Ba4NiO6 (R-3c), neutral Ba vacancy (6-fold site), 44-atom cell by DFT-PBEsol (remark: doubtful: the moment doesn't fit the electron count, so bands are partly filled on this k-mesh) -> total spin moment m$_s$ of the cell 1.153 μB, maximum spin magnetic moment on a single atom 0.104 μB
triclinic bismuth tantalum oxide (Bi$_4$Ta$_2$O$_{11}$) (P-1, triclinic), P-on-O substitution (P$_{O}$) (site 4 of 11), 1 in 22 by DFT (LDA) -> total spin moment m$_s$ of the cell 1 μB, maximum spin magnetic moment on a single atom 0.502 μB
rhombohedral VBaS$_2$O$_8$ (R-3, rhombohedral), Cr-on-vanadium substitution (Cr$_{V}$), 1 in 4 by DFT-r2SCAN -> total spin moment m$_s$ of the cell 13 μB, maximum spin magnetic moment on a single atom 3.399 μB
monoclinic copper manganese bromide (CuMnBr$_6$) (C2/m, monoclinic), Bi-on-Cu substitution (Bi$_{Cu}$), 1 in 4 by DFT-HSE06 -> total spin moment m$_s$ of the cell 16 μB, maximum spin magnetic moment on a single atom 3.832 μB
trigonal thallium nickel gallium fluoride (TlNiGaF$_6$) (P312, trigonal), neutral Ni self-interstitial (Ni$_{i}$), 27-atom cell by r2SCAN+rVV10 -> total spin moment m$_s$ of the cell 6 μB, maximum spin magnetic moment on a single atom 1.735 μB
monoclinic H$_2$FePO$_5$ (C2/c, monoclinic), Ni-on-Fe substitution (Ni$_{Fe}$), 1 in 4 by r2SCAN+rVV10 (remark: not the ground state; doubtful: the cell isn't fully relaxed) -> total spin moment m$_s$ of the cell 16 μB, maximum spin magnetic moment on a single atom 4.068 μB
rhombohedral Al$_3$Ga$_2$BN$_6$ (R3, rhombohedral), Hg-on-Ga substitution (Hg$_{Ga}$) (site 2 of 2), 1 in 8 by DFT-PBEsol -> total spin moment m$_s$ of the cell 1 μB, maximum spin magnetic moment on a single atom 0.107 μB
γ-InSe (R3m), Nb substituting for Se (site 1 of 2), 1 in 14 by HSE06+D3(BJ) -> total spin moment m$_s$ of the cell 1 μB, maximum spin magnetic moment on a single atom 1.075 μB